Mn₄VFeGe₂N₂ in I422 by LAK (remark: doubtful: it includes the strain energy of another functional's geometry) → ΔH_mix relative to Mn₂FeGeN (I4/mcm) and Mn₂VGeN (I4/mcm) -197.7 meV/atom